Calculated properties

Calculations on antifluorite K2Te with DFT-HSE06 yield a theoretical electronic band gap of 2.80 eV.
Calculations on Pb2SnSe2Te (I4mm) (-0.75% uniaxial strain along [100]) with DFT-PBEsol (remark: doubtful: the gap is so narrow that the bands may be crossed or inverted) yield a theoretical electronic band gap of 0.14 eV.
With GW (G0W0@PBE), we obtain for ordered Sn0.5Ge0.5S0.5Se0.5 (R3m) (remark: doubtful: the gap is so narrow that the bands may be crossed or inverted) a theoretical electronic band gap of 0.10 eV.
Calculations on the Ru-Cu-Al compound Ru5CuAl6 (Cmmm) with PW91 yield a theoretical electronic band gap of 0.00 eV.
With PBE0@PBE, we obtain for KLaZr2O6 (potassium lanthanum zirconium oxide) (Pmm2) a theoretical electronic band gap of 5.94 eV.
Calculations on BiTaSe4 (Cm) (on the lattice of BiVSe4) with DFT-PBE yield a theoretical electronic band gap of 0.00 eV.
With rSCAN, we obtain for ordered SnZr0.5Ti0.5O3 (Fm-3m) a theoretical electronic band gap of 2.13 eV.
With PBE+D4, we obtain for ordered Mg0.2Hg0.6Zn0.2Te (Imm2) (+1.5% biaxial strain in the (100) plane, other dimensions held) a theoretical electronic band gap of 0.00 eV.
With PBE0@PBE, we obtain for Si2GeO6 (C222) (-2.4% biaxial strain in the (001) plane) a theoretical electronic band gap of 7.31 eV.
Calculations on Au3AsSe4 (I-42m) with DFT-r2SCAN yield a theoretical electronic band gap of 0.00 eV.
With TPSS, we obtain for Hf4Mo2CN5 (P-3m1) a theoretical electronic band gap of 0.00 eV.
Calculations on ilmenite-type LiNbO3 (R-3) (+2.4% biaxial strain in the (0001) plane) with r²SCAN+D3(BJ) yield a theoretical electronic band gap of 4.32 eV. When unstrained LiNbO3 (R3c) is measured, the band gap is 4.0 eV (approximate).
With revPBE, we obtain for LaCuNCl (R3m) a theoretical electronic band gap of 2.12 eV.
With DFT-PBEsol, we obtain for LiCo2S2O2 (Cm) (+1.6% biaxial strain in the (001) plane) a theoretical electronic band gap of 0.00 eV.
With PBEsol+D3, we obtain for S (P3221) (+1.5% biaxial strain in the (0001) plane) a theoretical electronic band gap of 1.62 eV. Measurements on unstrained S (Fddd) find a band gap of 2.65 eV (298 K).
Calculations on Al4N3P (P-6m2) with DFT-r2SCAN yield a theoretical electronic band gap of 1.51 eV.
With HSEsol, we obtain for ordered CdS0.4Se0.4Te0.2 (I-4m2) a theoretical electronic band gap of 1.30 eV.
With PW91, we obtain for 21R-SiC (R3m) a theoretical electronic band gap of 1.89 eV. Experimentally, it has a band gap of 2.85 eV (21R, 77 K, indirect, exciton energy gap, optical absorption).
Calculations on CsW3Cl9 (cesium tungsten chloride) (P-3) (-0.8% biaxial strain in the (0001) plane) with optB88-vdW yield a theoretical electronic band gap of 0.00 eV.
Calculations on HfZrNi6 (P-6m2) (-1.5% biaxial strain in the (10-10) plane) with DFT-PBEsol yield a theoretical electronic band gap of 0.00 eV.
Calculations on Hf2ZrNb3N6 (hafnium zirconium niobium nitride) (P3m1) with AM05 yield a theoretical electronic band gap of 0.00 eV.
With DFT-PBEsol, we obtain for ZrSi6C5Ge2 (R3m) a theoretical electronic band gap of 0.00 eV.
With DFT-PBEsol, we obtain for ordered Mg0.6Cd0.4O (R-3m) a theoretical electronic band gap of 1.73 eV.
Calculations on Lu2Pb2O7 (lutetium lead oxide) (C2/m) with optB88-vdW yield a theoretical electronic band gap of 1.13 eV.
Calculations on Ni4In7Sb (R3m) (+1.2% biaxial strain in the (0001) plane) with DFT (LDA) yield a theoretical electronic band gap of 0.00 eV.
With DFT-PBE, we obtain for a 2D form of ordered Ta0.5Nb0.5MoSe4 (+1.5% uniaxial strain in its plane, at right angles to a shortest lattice vector) a theoretical electronic band gap of 0.00 eV.
With GFN1-xTB (tight binding), we obtain for ordered Ge0.5Si2.5N4 (Pm) (+2% uniaxial strain along [100]) a theoretical electronic band gap of 3.73 eV.
Calculations on Al8C4S3O (R3m) with HSE06@PBE yield a theoretical electronic band gap of 1.28 eV.
Calculations on Sc3InGa2N6 (scandium indium gallium nitride) (Cm) with DFT-PBEsol yield a theoretical electronic band gap of 1.34 eV.
With revTPSS, we obtain for Si5C (I-4m2) (-1% uniaxial strain along [001]) a theoretical electronic band gap of 0.00 eV.
With HSE06@PBE, we obtain for ZrSiC2 (P63mc) (-2.25% uniaxial strain along [0001]) a theoretical electronic band gap of 1.66 eV.
With DFT-PBE, we obtain for the La-Cu compound LaCu2 (P6/mmm) a theoretical electronic band gap of 0.00 eV.